DFT results

When Be2Sn2P3Sb [#5] is calculated with PBEsol+D3(BJ) (remark: doubtful: it includes the strain energy of another functional's geometry), the formation energy per atom is -0.11 eV per atom.

When MgCd6O7 [Imm2] is calculated with DFT (r2SCAN), the formation energy per atom is -1.39 eV per atom.